DFT results

At the r2SCAN level, Ag2Cu3 (C2/m) shows an average distance from the Ag site to its 12 nearest neighbors of 2.708 Å.
At the r2SCAN level, monoclinic Ag1 Co1 Mg2 Zn2 (C2/m, #12) shows an average distance from the Ag site to its 12 nearest neighbors of 2.778 Å.